First-principles data

## Cu5Al4 in I4/mmm, #139, uniaxial [100] strain of -3%, laterally clamped
mBEEF results
DOS near EF (about ±0.2 eV): 0.292 states/eV per atom

## H2ZnF4 in C2/m, #12
rev-vdW-DF2 results
D_calc: 3.603 g/cm³
avg. NN distance rNN: 1.262 angstrom
unit-cell parameter a: 9.566 angstrom
b-axis length: 4.347 angstrom
c-axis lattice parameter: 3.211 angstrom
β angle of the conventional unit cell: 98.10 degrees

## CaNiSi3 in Cmmm, #65
TM results
DOS near EF (about ±0.2 eV): 0.316 states/eV per atom

## BaCdAsF in P4/nmm, #129
HSE06 hybrid DFT results
calculated band-gap energy: 1.7 eV